Computed values

Task: estimate the transition-state theory on ωB97M-V//r²SCAN+rVV10 with a CCSD(T) cluster correction result for the reaction Si2H6(g) + H* → SiH3* + SiH4(g) (exchange with a surface group; the molecule's Si atom gives one of its own H atoms to the leaving group, and takes the surface's) at a surface Si atom on H-covered Si(001)-2×1, strained by −1.5% in its plane (2.29 nm² cell) (remark: not checked against measurements).
Answer: log10 of the rate constant of crossing the barrier in s⁻¹ (from the adsorbed state, 800 °C) 3.4 and log10 of the rate constant of crossing the barrier in s⁻¹ (from the adsorbed state, 1000 °C) 4.8

Task: estimate the r²SCAN+rVV10 on rev-vdW-DF2 geometries result for an ordered monolayer of the alkyne C6H10 (R-C≡CH → RCC* + ½ H2, R = butyl) on bare W(110) (4.04 molecules per nm², 2 per cell) (remark: this kind of calculation missed its lab check; such changes were mostly too negative).
Answer: change in work function on coating -1.17 eV

Q: What does transition-state theory on optB88-vdW//r²SCAN+rVV10 give for the reaction AlMe2(OiPr) → AlMe(OiPr)* + Me* (AlMe2(OiPr) = isopropoxodimethylaluminium) on bare Co(0001) (0.84 nm² cell, gas at 10 Pa) (remark: r2SCAN+rVV10 missed its lab check on sticking probabilities; no saddle was found; the product can fall back, so it assumes a further step that takes 1 s)?
A: The log10 of the net rate per site in s⁻¹, ignoring competing reactions (150 °C) is 4.4, the log10 of the net rate per site in s⁻¹, ignoring competing reactions (250 °C) is 3.1, the log10 of the net rate per site in s⁻¹, ignoring competing reactions (350 °C) is 0.2 and the log10 of the net rate per site in s⁻¹, ignoring competing reactions (450 °C) is -1.9.

Q: What does PBEsol on r²SCAN+rVV10 geometries give for the 180° domain wall on (11-20) in wurtzite Zn0.833Ca0.167O (the armchair inversion boundary, one random arrangement of 240 sites) (remark: not checked against measurements)?
A: The wall energy is 156 mJ/m² and the mean barrier for the wall to move one step, held flat is 106 mJ/m².

Task: estimate the a mean-field microkinetic model on rev-vdW-DF2 (worse than guessing on published processes) result for thermal ALD of WSi2 on Si-terminated tetragonal WSi2(112) from W((CH3)3CN)2(N(CH3)2)2, then SiCl4, then H2 (doses: 10 Pa for 2 s then 100 Pa for 10 s then 100 Pa for 10 s, with 5 s purges) (remark: this model missed its lab check; growth from the precursor alone may be false; the model has no sink for the precursor's carbon, so any that stays limits growth; some by-products' volatility is assumed; saturation is unsure, as dense layers rebuild the surface; no growth of WSi2, with solid Si3N4 favoured; that may be false, as this functional puts deposition too far uphill).
Answer: net Si growth per cycle (100 °C) 0.00 atoms/nm², net W growth per cycle (100 °C) 0.00 atoms/nm², net Si growth per cycle (200 °C) 0.00 atoms/nm², net W growth per cycle (200 °C) 0.00 atoms/nm², net Si growth per cycle (300 °C) 0.00 atoms/nm² and net W growth per cycle (300 °C) 0.00 atoms/nm²

Q: What does LAK + Landauer transport give for the Σ7 (21-30)[0001] symmetric tilt grain boundary in hcp Hf (remark: the same calculation in r2SCAN missed its lab check)?
A: The specific resistance is 3.76 fΩ m², the mean electron reflection probability is 65.7 % and the Landauer conductance per area is 0.1748 ×10¹⁵ S/m².

Q: What does r²SCAN ΔSCF on r²SCAN+rVV10 geometries give for a surface Co atom (bonded to 7 Si, and to Ta of the adsorbate; 0.2 Å below the adsorbate-free surface's top heavy atom) beside reacted Ta(NMe2)5 (split into C8H24N4Ta (on Co and Si) and C2H6N (on Si)) on adsorbate-free CoSi2(111) cut to expose an intact Si-Co-Si sandwich layer (adsorption density 0.91 nm⁻²) (remark: its lab check passed, but had no case like this; its calibration, in a metal, may not carry over; other products may be lower)?
A: The core-level Co 2p3/2 binding energy (from the Fermi level, calibrated to one measured line) is 778.53 eV.

Q: What does ωB97M-V//ωB97X-D3(BJ) give for the reactant complex of the gas-phase ligand exchange MoCl4 + SiH3N(CH3)2 → Mo(N(CH3)2)Cl3 + SiH3Cl (triplet) (remark: not checked against measurements)?
A: The enthalpy at 298 K relative to the separated reactants is -89.6 kJ/mol.

Q: What does HISS + one-dimensional multiphonon theory with HSE06 coupling give for a Ru interstitial defect in m-HfO2 (net spin moment: 1 μB for charge -1, 0 μB for charge -2) (remark: one charge is never the lowest (negative U); such values missed their lab check badly, and real capture can be far faster)?
A: The direct multiphonon capture cross-section at 300 K (electron capture at charge -1) is 4.4e-18 cm².

Task: estimate the BEEF-vdW on rescaled rev-vdW-DF2 geometries result for I in place of one Ti atom in the top plane of the Ti(0001) surface (I relaxes off the site) (remark: the same calculation in rev-vdW-DF2 missed its lab check on pure metals; magnetic, but relaxed without spin; metastable, as a structure with a displaced host atom lies lower; reference state: magnetic, but relaxed without spin).
Answer: segregation energy (from the like site 4.5 Å deep, negative if this site is favored) -2.83 eV

Q: What does HSE06 on r²SCAN geometries give for the inversion domain boundary of Holt's type on (10-10) in InN (space group P63mc) (after sliding sideways from the ideal structure, repeated every 31 Å) (remark: not checked against measurements; the cell has little or no gap)?
A: The calculated band gap without the fault is 0.676 eV.

Task: estimate the HSE06 on r²SCAN geometries result for an O atom (bonded to 1 In, 2 Ga and 1 Zn; 2.88 Å from the defect) at an O vacancy holding one H (charge -1; as H on metal; the missing O was bonded to 1 In, 1 Ga and 1 Zn; nearest metals Ga at 1.8 Å, Zn at 2.1 Å, In at 2.7 Å, In at 3.0 Å and Zn at 3.0 Å) in In-Ga-Zn oxide (amorphous, 5:1:6 metal atomic ratio) (remark: such values missed their lab check; a learned potential made the glass; it may ionize in a larger cell; metals trap two of the electrons, and in HSE06 such forms are almost never as stable as charge +1; includes a lasting rearrangement of the glass).
Answer: quadrupole coupling C_Q of ¹⁷O 3.00 MHz